Calculated properties

| Crystal | Space group | System | Method | Remark | Result |
|---|---|---|---|---|---|
| ordered Hf0.5Zr0.5O2 | Pc | substitutional carbon impurity at the oxygen site, on the O site with 1 Hf + 2 Zr neighbours at a mean 2.11 Å, net spin 0 μB at charge 0 and 1 μB at charge -1, in a metastable form at charge -1 | r2SCAN meta-GGA | one charge is never the lowest (negative U); a lower electronic state was found; from an extrapolated curve; such values missed their lab check | reorganisation energy λ for q = -1, starting at the q = 0 equilibrium geometry 3.00 eV |
| monoclinic HfO2 | P21/c | Al on Hf's site next to Al on Hf's site, net spin 0 μB at charge 0 and 1 μB at charge -1, in a metastable form at charge -1 | HISS | a lower electronic state was found; one charge is never the lowest (negative U); such values missed their lab check | reorganisation energy λ for q = 0, starting at the q = -1 equilibrium geometry 4.17 eV |
| alpha-quartz silicon dioxide | - | substitutional silver impurity at the silicon site, net spin 1 μB at charge -2 and 0 μB at charge -3, in a metastable form at charge -3 | HSE06 hybrid DFT | an unsure charge correction; such values missed their lab check | reorganisation energy λ for q = -2, starting at the q = -3 equilibrium geometry 1.76 eV; reorganisation energy λ for q = -3, starting at the q = -2 equilibrium geometry 1.47 eV |
| monoclinic gallium(III) oxide | - | substitutional potassium impurity at the gallium site, on the Ga site with 6 O neighbours at a mean 2.00 Å, net spin 1 μB at charge -1 and 0 μB at charge -2 | HSE06 hybrid DFT | one charge is never the lowest (negative U); such values missed their lab check | reorganisation energy λ for q = -1, starting at the q = -2 equilibrium geometry 1.00 eV; electron–phonon coupling strength (Huang–Rhys factor) in charge state -1, from the geometry of charge state -2 26; effective mode energy in charge state -1, one-dimensional -1/-2 configuration coordinate 32 meV; reorganisation energy λ for q = -2, starting at the q = -1 equilibrium geometry 1.30 eV; electron–phonon coupling strength (Huang–Rhys factor) in charge state -2, from the geometry of charge state -1 29; effective mode energy in charge state -2, one-dimensional -1/-2 configuration coordinate 39 meV |
| 2H-WSe2 | P63/mmc | vacancy of W, net spin 2 μB at charge -2 and 1 μB at charge -3 | r2SCAN meta-GGA | the spin is unsure; one charge would lose its carrier to a band; an unsure charge correction; such values missed their lab check | reorganisation energy λ for q = -2, starting at the q = -3 equilibrium geometry 0.07 eV; electron–phonon coupling strength (Huang–Rhys factor) in charge state -2, from the geometry of charge state -3 5.8; effective mode energy in charge state -2, one-dimensional -2/-3 configuration coordinate 11 meV; reorganisation energy λ for q = -3, starting at the q = -2 equilibrium geometry 0.06 eV; electron–phonon coupling strength (Huang–Rhys factor) in charge state -3, from the geometry of charge state -2 5.0; effective mode energy in charge state -3, one-dimensional -2/-3 configuration coordinate 11 meV |
| anatase titania | - | substitutional nitrogen impurity at the oxygen site, net spin 1 μB at charge +6 and 0 μB at charge +5, in a metastable form at charge +6 | HSE06 hybrid DFT | it has rearranged away from the named sites; one charge is never the lowest (negative U); an unsure charge correction; such values missed their lab check | reorganisation energy λ for q = +6, starting at the q = +5 equilibrium geometry 0.95 eV; electron–phonon coupling strength (Huang–Rhys factor) in charge state +6, from the geometry of charge state +5 20; effective mode energy in charge state +6, one-dimensional +6/+5 configuration coordinate 41 meV; effective mode energy in charge state +5, one-dimensional +6/+5 configuration coordinate 48 meV |
| rhombohedral LaAlO3 | R-3c | Fe on Al's site, net spin 4 μB at charge +1 and 5 μB at charge 0 | DD-r²SCAN | such values missed their lab check | reorganisation energy λ for q = +1, starting at the q = 0 equilibrium geometry 1.02 eV; electron–phonon coupling strength (Huang–Rhys factor) in charge state +1, from the geometry of charge state 0 20; effective mode energy in charge state +1, one-dimensional +1/0 configuration coordinate 43 meV; reorganisation energy λ for q = 0, starting at the q = +1 equilibrium geometry 1.34 eV; electron–phonon coupling strength (Huang–Rhys factor) in charge state 0, from the geometry of charge state +1 26; effective mode energy in charge state 0, one-dimensional +1/0 configuration coordinate 47 meV |
| sinoite (disilicon dinitride oxide) | - | substitutional iron impurity at the silicon site, net spin 4 μB at charge 0 and 5 μB at charge -1 | r2SCAN meta-GGA | such values missed their lab check | reorganisation energy λ for q = 0, starting at the q = -1 equilibrium geometry 0.66 eV; electron–phonon coupling strength (Huang–Rhys factor) in charge state 0, from the geometry of charge state -1 12; effective mode energy in charge state 0, one-dimensional 0/-1 configuration coordinate 40 meV; reorganisation energy λ for q = -1, starting at the q = 0 equilibrium geometry 0.80 eV; electron–phonon coupling strength (Huang–Rhys factor) in charge state -1, from the geometry of charge state 0 15; effective mode energy in charge state -1, one-dimensional 0/-1 configuration coordinate 44 meV |